Task: estimate the PET-MAD-S 1.6 (machine-learned potential) result for Pd3Nb2Se8 (palladium niobium selenide) in #55 (under biaxial strain of -2% in the (001) plane).
Answer: strain energy per atom 2.180 meV per atom and average in-plane normal stress (+ tensile, − compressive) -0.710 GPa

Task: estimate the LDA result for In3Ga2As5 (indium gallium arsenide) in #160 (under biaxial strain of -0.8% in the (11-20) plane).
Answer: strain energy per atom 1.265 meV per atom and average in-plane normal stress (+ tensile, − compressive) -1.016 GPa

Task: estimate the SevenNet-l3i5+D3(BJ) (machine-learned potential) result for Cs2Sn2Br3I3 in #65 (under uniaxial strain of -0.5% in the [100] direction).
Answer: strain energy per atom 0.131 meV per atom and σ_uniaxial (tensile > 0) -0.201 GPa

Q: What does r2SCAN+D3(BJ) give for wurtzite MgO in #186 (under biaxial strain of +2% in the (10-10) plane)?
A: The strain energy per atom is 3.969 meV per atom and the average in-plane normal stress (+ tensile, − compressive) is 3.084 GPa.

Task: estimate the MACE-MPA-0+D3(BJ) (machine-learned potential) result for phenacite-type Ge3N4 (under biaxial strain of +2% in the (0001) plane).
Answer: strain energy per atom 10.52 meV per atom and average in-plane normal stress (+ tensile, − compressive) 6.689 GPa

Q: What does r2SCAN+rVV10 give for Al2SeS in P-6m2 (-1.5% biaxial strain in the (0001) plane)?
A: The strain energy per atom is 4.648 meV per atom and the average in-plane normal stress (+ tensile, − compressive) is -2.154 GPa.

Task: estimate the PBE+D3(BJ) result for hexagonal ZnTe in #186 (under biaxial strain of +0.8% in the (0001) plane).
Answer: strain energy per atom 0.918 meV per atom and average in-plane normal stress (+ tensile, − compressive) 0.830 GPa

Q: What does SevenNet-l3i5 (machine-learned potential) give for Sc2AgCuCl8 (scandium silver copper chloride) in #81 (under biaxial strain of +3% in the (110) plane)?
A: The strain energy per atom is 1.241 meV per atom and the average in-plane normal stress (+ tensile, − compressive) is 0.234 GPa.

Q: What does PET-OMat-S (machine-learned potential) give for beta-NiMn (under +4.5% shear between [001] and [110])?
A: The strain energy per atom is 7.680 meV per atom and the stress in shear is 4.452 GPa.

Q: What does GGA-PBE give for α-Si3N4 in #159 (under uniaxial strain of +2.4% in the [11-20] direction)?
A: The strain energy per atom is 5.799 meV per atom and the σ_uniaxial (tensile > 0) is 7.684 GPa.

Task: estimate the PET-OMat-S (machine-learned potential) result for Na2MnNiO4 (sodium manganese nickel oxide) in #119 (-2.4% (100) biaxial strain, out-of-plane dimension fixed).
Answer: strain energy per atom 9.622 meV per atom and average in-plane normal stress (+ tensile, − compressive) -6.494 GPa

Task: estimate the SevenNet-0+D3(BJ) (machine-learned potential) result for In2Ga6Se5S3 in #156 (under uniaxial strain of -1.6% in the [11-20] direction).
Answer: strain energy per atom 1.310 meV per atom and σ_uniaxial (tensile > 0) -1.052 GPa

Q: What does PET-OMat-S (machine-learned potential) give for a sheet of WMoS4 (tungsten molybdenum sulfide) (ε_biax = +0.75% in plane)?
A: The strain energy per atom is 1.556 meV per atom and the average in-plane stress (tensile positive) is 1.127 N/m.

Task: estimate the GGA-PBEsol result for Ba2SrTi3O9 (barium strontium titanium oxide) in #38 (under biaxial strain of +2.4% in the (001) plane).
Answer: strain energy per atom 14.71 meV per atom and average in-plane normal stress (+ tensile, − compressive) 7.633 GPa

Task: estimate the PET-OMat-S (machine-learned potential) result for Pt2PdNiSi4 (platinum palladium nickel silicide) in #6 (under biaxial strain of -0.5% in the (010) plane).
Answer: strain energy per atom 0.384 meV per atom and average in-plane normal stress (+ tensile, − compressive) -0.838 GPa

Q: What does GGA-PBEsol give for Ag2Se (silver selenide) in #225 (under biaxial strain of -2.4% in the (001) plane)?
A: The strain energy per atom is 1.166 meV per atom and the average in-plane normal stress (+ tensile, − compressive) is -0.371 GPa.